the gas-phase dissociative ionization e⁻ + Si(NEt2)(OMe)2 → Si(NEt2)(OMe) + OCH3⁺ (rearranged) + 2 e⁻; ωB97M-V//ωB97X-D3(BJ) (remark: not checked against measurements); thermochemical reaction threshold ΔE(0 K) 9.76 eV
4H-SiC (space group P63mc), F on C's site next to a vacancy of Si, 4H polytype, charge 0, spin 1/2, on the hexagonal site of C and the quasi-cubic site of Si, about C1 symmetry, nucleus: C with 3 Si at 1.83 Å, with the most spin; r²SCAN on HSE06 geometries; net spin within the atom's Voronoi cell 0.597 electrons